SiH3SiH2SiH2 adsorbed on Si-terminated IrSi(011) (axes b < a < c) precovered with 5.1 F per nm², 1.57 nm² cell by optB88-vdW//rev-vdW-DF2 (remark: the same calculation in rev-vdW-DF2 missed its lab check on clean surfaces) => E_f (vs. SiH₄(g), H₂(g)) -1.45 eV